{"formula": "pyrochlore Ca2O7Ta2", "xc": "Boltzmann equation in the hybrid HSE06", "relative coherence contribution to the lattice thermal conductivity at 300 K (BTE, HSE06) [%]": 22.00, "ratio of maximum to minimum directional lattice thermal conductivity at 300 K from the Boltzmann transport equation with HSE06": 1.00, "lowest directional lattice thermal conductivity at 300 K from the Boltzmann transport equation with HSE06 [W m⁻¹ K⁻¹]": 3.02, "mean relative phonon linewidth at 300 K (BTE, HSE06) [%]": 3.78, "orientation-averaged phonon thermal conductivity at 300 K calculated with the HSE06 hybrid functional [W m⁻¹ K⁻¹]": 3.02}